First-principles data

Task: estimate the PBEsol result for the band of the umbrella of CH3 bonded to N (mixed with the antisymmetric deformation of CH3 bonded to N; 6 modes per cell) at the reacting site after the step La-O-H* + Hf(NMe2)4 → La-O-Hf(NMe2)3* + HNMe2 (earlier: LaCp3 binds at O-H and loses Cp as CpH, then H2O replaces the grafted group's Cp with OH, releasing CpH (twice)) on α-cristobalite SiO2(101) with 4.9 single silanols per nm² (1.6 nm² cell) (remark: such values missed their lab check in r2SCAN+rVV10; another conformer than in r2SCAN+rVV10; other bonds also changed, which the equation doesn't show; the product may have lower forms).
Answer: intensity-weighted centroid of the harmonic frequencies 1387 cm^-1

Task: estimate the rev-vdW-DF2 result for the band of the umbrella of CH3 bonded to three Ru (one mode per cell) at the reacting site after the step AlMe3 → AlMe2* + Me* on Ru(0001) with hcp-site O at one-quarter-monolayer coverage in a (2×2) arrangement (1.0 nm² cell) (remark: such values missed their lab check in r2SCAN+rVV10; the product may have lower forms).
Answer: ν̃_harm 1238 cm^-1